First-principles data

When AlSb (-3% uniaxial strain along [001]) is calculated with DFT-PBEsol, the static εr is 13.3. Experimentally, unstrained AlSb (zincblende, F-43m) has a static permittivity of 11. We ran DFT-PBEsol on tetragonal PdTh₂ [I4/mcm, tetragonal] and found that its electronic density of states near the Fermi level (within about 0.2 eV) is 1.113 states/eV per atom, its G_Hill is 23.97 GPa, its modulus of elasticity (Hill average) is 66.22 GPa, its second-order elastic constant C11 is 143.0 GPa, its second-order elastic constant C12 is 91.93 GPa and its second-order elastic constant C13 is 65.42 GPa. We ran DFT-PBEsol on tetragonal IrO₂ [P4₂/mnm, tetragonal] and found that its electronic density of states near the Fermi level (within about 0.2 eV) is 0.468 states/eV per atom. We ran DFT (LDA) on an isolated sheet of As and found that its unit-cell parameter a is 3.719 Å, its cell parameter along the b axis is 4.262 Å, its average nearest-neighbor distance ⟨dNN⟩ is 2.444 Å, its thickness excluding van der Waals radii is 2.399 Å, its minimum distance from As to its nearest neighbors is 2.444 Å and its longest As–neighbour distance in the first coordination sphere is 2.496 Å. When TiBiFe2O6 [R3] (+3.38% shear strain between [11-20] and [0001]) is calculated with DFT-PBE (remark: not the ground state), the average nearest-neighbor distance ⟨dNN⟩ is 1.987 Å, the minimum distance from Fe to its nearest neighbors is 1.961 Å and the longest Fe–neighbour distance in the first coordination sphere is 2.293 Å. When orthorhombic TiLi₄O₄ [Cmcm, orthorhombic] is calculated with DFT (LDA) (remark: doubtful: the k-points may have missed a band edge, or a crossing of bands), the electron effective mass m* is 4.23 m_0. When orthorhombic Ta₃HfO₈ [Pmmm, orthorhombic] (-1.5% uniaxial strain along [010]) is calculated with PET-MAD-S 1.6 (machine-learned potential), the cell volume per atom is 11.8 Å^3/atom. When monoclinic NbTaO₅ [Pm, monoclinic] (+2% biaxial strain in the (001) plane) is calculated with DFT-PBEsol, the unit-cell parameter a is 3.917 Å, the cell parameter along the b axis is 3.933 Å, the c is 6.721 Å, the theoretical density is 5.931 g cm⁻³, the average nearest-neighbor distance ⟨dNN⟩ is 1.946 Å and the minimum distance from Ta to its nearest neighbors is 1.929 Å.